Computed values

1. Li5RhO4 [C2/m, monoclinic]: r2SCAN avg. NN distance at the Rh site (4 neighbors) 1.961 angstrom